amorphous Ga-Zn mixed oxide with a molar Ga-to-Zn ratio of 5:1, O atom (bonded to 2 Ga and 1 Zn; 2.95 Å from the defect) at interstitial H (charge -1; as H on metal; nearest metals Ga at 1.6 Å, Zn at 2.0 Å, Ga at 3.1 Å, Zn at 3.1 Å and Zn at 3.2 Å) by r²SCAN (remark: such values missed their lab check; a learned potential made the glass; usually not the lowest form at this charge; includes a lasting rearrangement of the glass) => ¹⁷O QCC (C_Q) 4.40 MHz, quadrupole asymmetry parameter η 0.69
amorphous In-Ga mixed oxide with a molar In-to-Ga ratio of 2:1, O atom (bonded to 2 In and 1 Ga; 2.53 Å from the defect) at an O vacancy with one H 2.6 Å away (charge -1; as H on metal; the missing O was bonded to 3 In and 1 Ga; the metals nearest to the vacant site are In at 1.7 Å, Ga at 2.2 Å, In at 2.2 Å, Ga at 2.5 Å and Ga at 3.5 Å) by r²SCAN (remark: such values missed their lab check; a learned potential made the glass; metals trap two of the electrons, and in HSE06 such forms are almost never as stable as charge +1) => ¹⁷O QCC (C_Q) 5.65 MHz, quadrupole asymmetry parameter η 0.49
amorphous Ga-Zn mixed oxide with a molar Ga-to-Zn ratio of 1:5, O atom (bonded to 1 Ga and 2 Zn at 1.83 to 1.98 Å) (the lower in coupling of 2 such), undefected host, quenched structure no. 5 by HSE06 on r2SCAN geometries (remark: such values missed their lab check; a learned potential made the glass) => ¹⁷O QCC (C_Q) -5.11 MHz
amorphous In-Zn mixed oxide with a molar In-to-Zn ratio of 1:1, O atom (bonded to 4 In; 2.96 Å from the defect) at interstitial H (charge +1; as a hydroxyl; nearest metals Zn at 2.5 Å, In at 2.6 Å, In at 2.6 Å, In at 2.7 Å and In at 3.1 Å) by HSE06 on r2SCAN geometries (remark: such values missed their lab check; a learned potential made the glass; includes a lasting rearrangement of the glass) => ¹⁷O QCC (C_Q) 1.91 MHz
amorphous In-Ga mixed oxide with a molar In-to-Ga ratio of 1:2, O atom (bonded to 1 In and 2 Ga; 3.08 Å from the defect) at an O vacancy holding one H (charge +1; as H on metal; the missing O was bonded to 2 In and 2 Ga; nearest metals Ga at 1.9 Å, In at 2.1 Å, In at 2.3 Å, Ga at 2.5 Å and Ga at 3.7 Å) by r²SCAN (remark: such values missed their lab check; a learned potential made the glass; the structure isn't a minimum in HSE06) => ¹⁷O QCC (C_Q) 3.82 MHz, quadrupole asymmetry parameter η 0.41
amorphous 2:3:1 indium-gallium-zinc oxide, O atom (bonded to 1 In and 2 Ga; 3.42 Å from the defect) at an O vacancy holding one H (charge +1; as H on metal; the missing O was bonded to 1 In, 2 Ga and 1 Zn; nearest metals Ga at 1.8 Å, Zn at 2.2 Å, In at 2.4 Å, Ga at 3.1 Å and Zn at 3.5 Å) by r²SCAN (remark: such values missed their lab check; a learned potential made the glass; includes a lasting rearrangement of the glass) => ¹⁷O QCC (C_Q) 5.30 MHz, quadrupole asymmetry parameter η 0.75
amorphous In-Zn mixed oxide with a molar In-to-Zn ratio of 1:5, O atom (bonded to 1 In and 3 Zn; 2.56 Å from the defect) at interstitial H (charge -1; as H on metal; nearest metals Zn at 1.7 Å, Zn at 1.7 Å, Zn at 2.6 Å, In at 2.6 Å and In at 3.3 Å) by r²SCAN (remark: such values missed their lab check; a learned potential made the glass; usually not the lowest form at this charge; the sign means little, as η is near 1) => ¹⁷O QCC (C_Q) -3.87 MHz, quadrupole asymmetry parameter η 0.96
amorphous 10:1:1 indium-gallium-zinc oxide, O atom (bonded to 3 In and 1 Ga; 2.98 Å from the defect) at interstitial H (charge +1; as a hydroxyl; nearest metals In at 2.4 Å, In at 2.6 Å, In at 2.7 Å, In at 2.8 Å and In at 3.1 Å) by LAK on r2SCAN geometries (remark: such values missed their lab check; a learned potential made the glass) => ¹⁷O QCC (C_Q) -2.58 MHz
amorphous In-Ga mixed oxide with a molar In-to-Ga ratio of 1:1, O atom (bonded to 4 In at 2.12 to 2.21 Å), undefected host, quenched structure no. 5 by r²SCAN (remark: such values missed their lab check; a learned potential made the glass) => ¹⁷O QCC (C_Q) 1.52 MHz, quadrupole asymmetry parameter η 0.74
amorphous Ga-Zn oxide (Ga:Zn = 1:1), O atom (bonded to 3 Ga at 1.89 to 1.91 Å), defect-free, quenched sample 5 by r²SCAN (remark: such values missed their lab check; a learned potential made the glass) => ¹⁷O QCC (C_Q) 5.17 MHz, quadrupole asymmetry parameter η 0.35
amorphous In-Ga-Zn oxide (In:Ga:Zn = 3:2:1), O atom (bonded to 3 In; 3.09 Å from the defect) at an O vacancy holding two H (charge +2; as one H on metal and a hydroxyl; the missing O was bonded to 3 In and 1 Ga; nearest metals In at 2.1 Å, In at 2.2 Å, Ga at 2.4 Å, In at 2.4 Å and Ga at 3.7 Å) by r²SCAN (remark: such values missed their lab check; a learned potential made the glass) => ¹⁷O QCC (C_Q) 5.33 MHz, quadrupole asymmetry parameter η 0.29
amorphous Ga-Zn oxide (Ga:Zn = 1:2), O atom (bonded to 2 Ga and 2 Zn; 3.87 Å from the defect) at an O vacancy holding two H (charge 0; as two H on metals; the missing O was bonded to 4 Zn; nearest metals Zn at 1.6 Å, Zn at 1.8 Å, Zn at 2.3 Å, Zn at 2.6 Å and Zn at 3.4 Å) by HSE06 on r2SCAN geometries (remark: such values missed their lab check; a learned potential made the glass) => ¹⁷O QCC (C_Q) -3.61 MHz
amorphous In-Ga-Zn oxide (In:Ga:Zn = 1:3:6), O atom (bonded to 1 Ga and 2 Zn; 3.37 Å from the defect) at an O vacancy holding one H (charge +1; as H on metal; the missing O was bonded to 1 Ga and 3 Zn; nearest metals Ga at 1.7 Å, Zn at 2.0 Å, Zn at 2.1 Å, Zn at 2.6 Å and Zn at 3.4 Å) by r²SCAN (remark: such values missed their lab check; a learned potential made the glass; the sign means little, as η is near 1) => ¹⁷O QCC (C_Q) -5.15 MHz, quadrupole asymmetry parameter η 0.99
amorphous In-Zn oxide (In:Zn = 5:1), O atom (bonded to 3 In at 2.02 to 2.12 Å), defect-free, quenched sample 7 by r²SCAN (remark: such values missed their lab check; a learned potential made the glass) => ¹⁷O QCC (C_Q) 4.64 MHz, quadrupole asymmetry parameter η 0.39
amorphous In-Ga oxide (In:Ga = 3:1), O atom (bonded to 3 In and 1 Ga at 1.98 to 2.26 Å), defect-free, quenched sample 6 by r²SCAN (remark: such values missed their lab check; a learned potential made the glass) => ¹⁷O QCC (C_Q) -2.47 MHz, quadrupole asymmetry parameter η 0.79
Ga2O3 in the amorphous phase, O atom (bonded to 3 Ga; 3.92 Å from the defect) at an O vacancy holding two H (charge +2; as one H on metal and a hydroxyl; the missing O was bonded to 3 Ga; nearest metals Ga at 1.8 Å, Ga at 1.9 Å, Ga at 2.3 Å, Ga at 3.0 Å and Ga at 3.7 Å) by HSE06 on r2SCAN geometries (remark: such values missed their lab check; a learned potential made the glass) => ¹⁷O QCC (C_Q) 7.28 MHz